{"formula": "Ge3Si", "sg": "P-4m2", "case": "at 2 GPa", "xc": "PET-MAD-S 1.6+D3(BJ) (machine-learned potential)", "volume per atom [Å³/atom]": 21.3}
{"formula": "hexagonal TiC (titanium carbide)", "sg": "P-6m2", "xc": "DFT-PBEsol", "remark": "doubtful", "mean carrier speed at the Fermi energy [10⁵ m/s]": 2.439}
{"formula": "tetragonal Mg2SeTe", "sg": "I-42d", "xc": "vdW-DF", "volume per atom [Å³/atom]": 31.8}
{"formula": "RhInSn", "sg": "Ima2", "xc": "MACE-MPA-0 (machine-learned potential)", "shear modulus (VRH average) [GPa]": 41.40, "polycrystalline Young's modulus (Hill) [GPa]": 107.8, "maximum zone-centre phonon frequency ω_max of the modelled cell [1/cm]": 164.1, "E_mix (ref. RhSn2 and RhIn2, both I4/mcm) [meV atom⁻¹]": 13.48, "isotropic Poisson ratio (VRH)": 0.301, "polycrystalline P-wave velocity [km/s]": 3.963}